Compound, Symmetry, System, Theory, Remark, Density of states N(E) averaged over approximately E_F ± 0.2 eV [states/eV per atom]
HfZrC2, R-3m, "(10-10) surface, 5.7 Å film", PBE, -, 0.663
ZrHfN2, P-6m2, -, optB88-vdW, -, 0.256
AlWN2, P3m1, "(11-20)-oriented surface, 8.9 Å thick film", PBEsol, -, 0.284
LuIn3, Pm-3m, "(111) surface, 10.4 Å film", PBE, doubtful, 0.492
VTaH, Fdd2, "(010)-oriented surface, 9.1 Å thick film", PBE, -, 0.687
FeSi-type AlPd, -, "(001)-oriented surface, 9.8 Å thick film", RPBE, -, 0.318
E-phase NiTiSi, -, "(100)-oriented surface, 12.3 Å thick film", PBE, -, 0.611
TaTiC2, R-3m, "(10-10)-oriented surface, 3.6 Å thick film", PBEsol, -, 0.377
1T-TaS2, -, "atomically thin sheet, N = 3 layers", LDA, -, 0.542
WGeSi, Ibam, "(100) surface, 8.0 Å film", LDA, -, 0.659
NiMg3C4, Immm, "(010)-oriented surface, 10.8 Å thick film", r2SCAN, -, 0.290
SnNiAs2, R3m, "(11-20)-oriented surface, 8.0 Å thick film", LDA, -, 0.552
NbSi2, -, "(0001)-oriented slab, approximately 13 Å thick, with Mo on the outermost Nb sites", PBE, -, 0.532
YTiGe, P4/nmm, "(100) surface, 6.0 Å film", revPBE, -, 1.473
NiPtV, Imm2, "(010)-oriented surface, 3.7 Å thick film", PBE, -, 2.140
hcp Al, P63/mmc, "(11-20) surface, 8.5 Å film", PBE, doubtful, 0.415